Compound	Case	Functional	Remark	Result
glassy InGaZnO4	In atom (neighbours O at 2.15, 2.17, 2.27 and 2.37 Å; nearest metal Zn at 2.95 Å; 2.23 Å from the defect) with the most spin in its sphere at an O vacancy holding one H (charge 0; as H on metal; the missing O was bonded to 2 In, 1 Ga and 1 Zn; nearest metals Ga at 2.1 Å, In at 2.2 Å, Zn at 2.3 Å, In at 2.3 Å and Zn at 3.3 Å)	LAK on r2SCAN geometries	not checked against measurements; a learned potential made the glass; the structure isn't a minimum in HSE06; it may ionize in a larger cell; the isotropic part lacks core polarization; this form is never the stable one in HSE06	¹¹⁵In isotropic hyperfine coupling constant 6909 MHz; smallest-magnitude principal value of the ¹¹⁵In hyperfine tensor 6822 MHz; intermediate-magnitude principal value of the ¹¹⁵In hyperfine tensor 6824 MHz; principal ¹¹⁵In hyperfine coupling constant of greatest magnitude 7082 MHz
indium zinc oxide (amorphous, 1 In per 2 Zn)	In atom (neighbours O at 2.04, 2.11, 2.16 and 2.29 Å; nearest metal Zn at 2.83 Å; 2.13 Å from the defect) with the most spin in its sphere at an O vacancy (charge +1; the missing O was bonded to 4 In; nearest metals In at 1.9 Å, In at 2.1 Å, In at 2.5 Å, Zn at 2.9 Å and In at 2.9 Å)	LAK on r2SCAN geometries	not checked against measurements; a learned potential made the glass; it may ionize in a larger cell; the isotropic part lacks core polarization; this form is never the stable one in HSE06	¹¹⁵In isotropic hyperfine coupling constant 1900 MHz; smallest-magnitude principal value of the ¹¹⁵In hyperfine tensor 1834 MHz; intermediate-magnitude principal value of the ¹¹⁵In hyperfine tensor 1840 MHz; principal ¹¹⁵In hyperfine coupling constant of greatest magnitude 2026 MHz
amorphous In-Ga oxide (In:Ga = 1:1)	In atom (neighbours O at 2.08, 2.08, 2.09, 2.10 and 2.26 Å; nearest metal Ga at 3.29 Å; 6.06 Å from the defect) at an O vacancy holding one H (charge 0; as H on metal; the missing O was bonded to 2 In and 1 Ga; nearest metals Ga at 1.8 Å, In at 2.3 Å, In at 2.6 Å, In at 3.7 Å and In at 3.7 Å)	LAK on r2SCAN geometries	not checked against measurements; a learned potential made the glass; it may ionize in a larger cell; the isotropic part lacks core polarization; this form is never the stable one in HSE06	¹¹⁵In isotropic hyperfine coupling constant 89.0 MHz; smallest-magnitude principal value of the ¹¹⁵In hyperfine tensor 87.0 MHz; intermediate-magnitude principal value of the ¹¹⁵In hyperfine tensor 87.0 MHz; principal ¹¹⁵In hyperfine coupling constant of greatest magnitude 92.0 MHz
amorphous In-Ga-Zn oxide (In:Ga:Zn = 5:1:6)	metal with the most spin at an O vacancy holding one H (charge 0; with one electron trapped on metals)	HSE06 on r2SCAN geometries	not checked against measurements; a learned potential made the glass; this method's Ga and In couplings were 30 to 70% too small in two measured radicals; the isotropic part lacks core polarization; such forms are almost never the stable ones; some sites may ionize in a larger cell; some sites aren't minima in HSE06	isotropic ¹¹⁵In hyperfine coupling (mean over 4 sites where that is In) 3270 MHz; A_iso(¹¹⁵In) (min. of 4 sites where that metal is In) 1974 MHz; maximum isotropic ¹¹⁵In hyperfine coupling constant among 4 sites where that atom is In 4842 MHz; scatter (1σ) of the isotropic ¹¹⁵In hyperfine coupling (over 4 sites where that is In) 1203 MHz
non-crystalline In–Ga–Zn oxide with [In]:[Ga]:[Zn] = 1:1:2	In atom (neighbours O at 2.11, 2.12, 2.13, 2.21 and 2.32 Å; nearest metal Zn at 3.10 Å; 2.49 Å from the defect) at an O vacancy (charge +1; the missing O was bonded to 2 In and 2 Zn; nearest metals Zn at 1.8 Å, In at 2.2 Å, In at 2.5 Å, Zn at 2.6 Å and Ga at 3.3 Å)	r2SCAN	not checked against measurements; a learned potential made the glass; this method's Ga and In couplings were 30 to 70% too small in two measured radicals; the isotropic part lacks core polarization; this form is never the stable one in HSE06	¹¹⁵In isotropic hyperfine coupling constant 409 MHz; smallest-magnitude principal value of the ¹¹⁵In hyperfine tensor 394 MHz; intermediate-magnitude principal value of the ¹¹⁵In hyperfine tensor 396 MHz; principal ¹¹⁵In hyperfine coupling constant of greatest magnitude 436 MHz
non-crystalline In–Ga–Zn oxide with [In]:[Ga]:[Zn] = 5:1:3	In atom (neighbours O at 2.12, 2.12, 2.13, 2.18, 2.39 and 2.50 Å; nearest metal Zn at 3.01 Å; 5.82 Å from the defect) at an O vacancy holding one H (charge 0; as H on metal; the missing O was bonded to 2 In, 1 Ga and 1 Zn; nearest metals Ga at 2.0 Å, In at 2.1 Å, In at 2.2 Å, Zn at 2.4 Å and In at 3.4 Å)	HSE06 on r2SCAN geometries	not checked against measurements; a learned potential made the glass; this method's Ga and In couplings were 30 to 70% too small in two measured radicals; the isotropic part lacks core polarization; this form is never the stable one in HSE06	¹¹⁵In isotropic hyperfine coupling constant 27.6 MHz; smallest-magnitude principal value of the ¹¹⁵In hyperfine tensor 26.3 MHz; intermediate-magnitude principal value of the ¹¹⁵In hyperfine tensor 26.4 MHz; principal ¹¹⁵In hyperfine coupling constant of greatest magnitude 30.1 MHz
amorphous In-Ga-Zn oxide (In:Ga:Zn = 2:1:2)	In atom (neighbours O at 1.97, 2.04, 2.13 and 2.17 Å; nearest metal In at 3.16 Å; 2.5 Å from the defect) at an O vacancy (charge +1; the missing O was bonded to 1 In and 3 Zn; nearest metals Zn at 1.6 Å, Zn at 1.9 Å, In at 2.5 Å, Zn at 3.2 Å and Zn at 3.5 Å)	LAK on r2SCAN geometries	not checked against measurements; a learned potential made the glass; the isotropic part lacks core polarization; this form is never the stable one in HSE06	¹¹⁵In isotropic hyperfine coupling constant 110 MHz; smallest-magnitude principal value of the ¹¹⁵In hyperfine tensor 95.0 MHz; intermediate-magnitude principal value of the ¹¹⁵In hyperfine tensor 99.0 MHz; principal ¹¹⁵In hyperfine coupling constant of greatest magnitude 136 MHz
indium gallium oxide (amorphous, 1 In per 2 Ga)	In atom (neighbours O at 2.10, 2.11, 2.21, 2.23, 2.36 and 2.46 Å; nearest metal Ga at 3.15 Å; 4.54 Å from the defect) at an O vacancy (charge +1; the missing O was bonded to 1 In and 2 Ga; nearest metals Ga at 1.7 Å, In at 2.1 Å, Ga at 2.5 Å, In at 3.1 Å and Ga at 3.6 Å)	HSE06 on r2SCAN geometries	not checked against measurements; a learned potential made the glass; this method's Ga and In couplings were 30 to 70% too small in two measured radicals; the isotropic part lacks core polarization; this form is never the stable one in HSE06	¹¹⁵In isotropic hyperfine coupling constant 33.7 MHz; smallest-magnitude principal value of the ¹¹⁵In hyperfine tensor 32.8 MHz; intermediate-magnitude principal value of the ¹¹⁵In hyperfine tensor 33.3 MHz; principal ¹¹⁵In hyperfine coupling constant of greatest magnitude 35.1 MHz
amorphous In-Ga-Zn oxide (In:Ga:Zn = 2:3:1)	In atom (neighbours O at 2.08, 2.16, 2.20, 2.28 and 2.31 Å; nearest metal Ga at 3.01 Å; 2.01 Å from the defect) at an O vacancy (charge +1; the missing O was bonded to 2 In and 2 Ga; nearest metals Ga at 1.9 Å, In at 2.0 Å, In at 2.6 Å, Ga at 2.7 Å and Zn at 3.0 Å)	LAK on r2SCAN geometries	not checked against measurements; a learned potential made the glass; the isotropic part lacks core polarization; this form is never the stable one in HSE06	¹¹⁵In isotropic hyperfine coupling constant 1256 MHz; smallest-magnitude principal value of the ¹¹⁵In hyperfine tensor 1203 MHz; intermediate-magnitude principal value of the ¹¹⁵In hyperfine tensor 1205 MHz; principal ¹¹⁵In hyperfine coupling constant of greatest magnitude 1361 MHz
non-crystalline In–Ga–Zn oxide with [In]:[Ga]:[Zn] = 3:1:1	In atom (neighbours O at 2.09, 2.09, 2.10, 2.16 and 2.21 Å; nearest metal Zn at 3.09 Å; 4.26 Å from the defect) at an O vacancy holding one H (charge 0; as H on metal; the missing O was bonded to 2 In, 1 Ga and 1 Zn; nearest metals In at 2.0 Å, In at 2.1 Å, In at 2.5 Å, Zn at 2.6 Å and Ga at 3.2 Å)	HSE06 on r2SCAN geometries	not checked against measurements; a learned potential made the glass; this method's Ga and In couplings were 30 to 70% too small in two measured radicals; the isotropic part lacks core polarization; this form is never the stable one in HSE06	¹¹⁵In isotropic hyperfine coupling constant 39.3 MHz; smallest-magnitude principal value of the ¹¹⁵In hyperfine tensor 37.6 MHz; intermediate-magnitude principal value of the ¹¹⁵In hyperfine tensor 37.9 MHz; principal ¹¹⁵In hyperfine coupling constant of greatest magnitude 42.4 MHz
indium zinc oxide (amorphous, 1 In per 1 Zn)	In atom (neighbours O at 2.06, 2.08 and 2.23 Å; nearest metal In at 3.13 Å; 1.88 Å from the defect) with the most spin in its sphere at an O vacancy (charge +1; the missing O was bonded to 3 In; nearest metals In at 1.9 Å, In at 2.1 Å, In at 2.7 Å, Zn at 3.0 Å and Zn at 3.3 Å)	HSE06 on r2SCAN geometries	not checked against measurements; a learned potential made the glass; this method's Ga and In couplings were 30 to 70% too small in two measured radicals; the isotropic part lacks core polarization; this form is never the stable one in HSE06	¹¹⁵In isotropic hyperfine coupling constant 2161 MHz; smallest-magnitude principal value of the ¹¹⁵In hyperfine tensor 2075 MHz; intermediate-magnitude principal value of the ¹¹⁵In hyperfine tensor 2084 MHz; principal ¹¹⁵In hyperfine coupling constant of greatest magnitude 2324 MHz
amorphous In-Ga oxide (In:Ga = 3:1)	In atom (neighbours O at 2.09, 2.13, 2.19, 2.28, 2.36 and 2.38 Å; nearest metal In at 3.10 Å; 4.92 Å from the defect) at an O vacancy (charge +1; the missing O was bonded to 1 In and 2 Ga; nearest metals Ga at 1.7 Å, In at 2.1 Å, Ga at 2.1 Å, Ga at 3.2 Å and In at 3.2 Å)	HSE06 on r2SCAN geometries	not checked against measurements; a learned potential made the glass; this method's Ga and In couplings were 30 to 70% too small in two measured radicals; the isotropic part lacks core polarization; this form is never the stable one in HSE06	¹¹⁵In isotropic hyperfine coupling constant 84.0 MHz; smallest-magnitude principal value of the ¹¹⁵In hyperfine tensor 82.0 MHz; intermediate-magnitude principal value of the ¹¹⁵In hyperfine tensor 82.0 MHz; principal ¹¹⁵In hyperfine coupling constant of greatest magnitude 89.0 MHz